Calculated properties

Within DFT-PBEsol, rhombohedral SrCdNBr (R-3m) is found to have a cell volume per atom of 20.5 Å³ per atom.
TiAl2 (Cmmm) was studied in r2SCAN+rVV10, where its computed band gap equals 0.00 eV.
Within DFT-r2SCAN, NaZnSeH (R-3m) is found to have a lowest zone-centre optic mode frequency (negative when imaginary) of 50.67 cm^-1, a mean clamped-ion dielectric constant of 4.604, a static refractive index n(0) averaged over directions of 2.146 and a Δn (ne − no) of -0.263.
Cs2Rb2BeAsP (R3m) was studied in DFT-r2SCAN, where its mass density equals 3.277 g/cm3, its ⟨dNN⟩ equals 2.931 angstrom, its a equals 5.945 angstrom, its c lattice constant equals 27.40 angstrom, its average nearest-neighbor distance for phosphorus atoms equals 1.982 angstrom and its average nearest-neighbor distance for arsenic atoms equals 2.081 angstrom.